Calculated properties

ordered Sr<sub>0.25</sub>Ca<sub>0.75</sub>Si (Pmm2) was studied in DFT-PBEsol, where its resistivity at 300 K of a square wire 8 nm wide equals 39.1 μΩ cm.
BaPtAs<sub>2</sub> (Cmcm) was studied in DFT-PBEsol, where its resistivity at 300 K of a square wire 8 nm wide equals 32.7 μΩ cm.
Within DFT-PBEsol, VMo7 (P4/mmm) is found to have a resistivity at 300 K of a square wire 8 nm wide of 14.5 μΩ cm.
Li8CaZn4 (I4/mmm) was studied in DFT-PBEsol, where its resistivity at 300 K of a square wire 8 nm wide equals 13.3 μΩ cm.